When a (10-10)-oriented CaCuSb surface in No. 194 (terminated by Cu (out of CuSb) over Sb (out of CuSb) and 2 Ca) is calculated with r²SCAN, the E_surf is 0.83 J m-2.

When a (0 0 1)-oriented Bi2In4S9 surface in No. 11 (terminated by Bi over S (out of InS2), S, InS (out of InS2) and In) is calculated with r²SCAN+rVV10, the E_surf is 0.59 J m-2.